formula; symmetry; case; theory; remark; result
Au; Fm-3m; free-standing 1.86 nm thick (100) film, 9 atomic layers, 300 K, current along [001]; r2SCAN; not checked against measurements; "width-normalized ballistic conductance 19.5 G₀/nm; ballistic conductance per unit area 0.812 ×10¹⁵ S/m²; ballistic conductance per area normalized to the bulk value 0.936; σ/σ_bulk (same constant τ) 0.893"
oxygen vacancy in amorphous In–Ga–Zn–O (In:Ga:Zn = 3:2:1); -; Δμ = 0 relative to ½O2, EF = CBM, sample 8 with 174 atoms; HSE06; "a learned potential made the glass; not checked against measurements"; formation energy of the most stable site plus percolation barrier for migration, charge +2 3.46 eV
amorphous In-Ga-O with In:Ga = 3:1; -; In atom (bonded to 5 O at 2.09 to 2.27 Å), no defects, quench #1; LAK on r2SCAN geometries; "such values missed their lab check, which had only other elements; a learned potential made the glass"; quadrupole coupling constant C_Q of ¹¹⁵In -177 MHz
SiC; P63mc; stacking fault (3,3) on (0001), 4H polytype, Zhdanov numbers counted towards the Si face; r2SCAN; not checked against measurements; planar fault energy -3.6 mJ/m²